DFT results

ordered Si$_{0.5}$Ge$_{0.5}$C (space group P4/mmm)
functional: r2SCAN+rVV10
remark: doubtful
E$_{mix}$ (ref. GeC and SiC, both Fm$\bar{3}$m): 87.01 meV atom⁻¹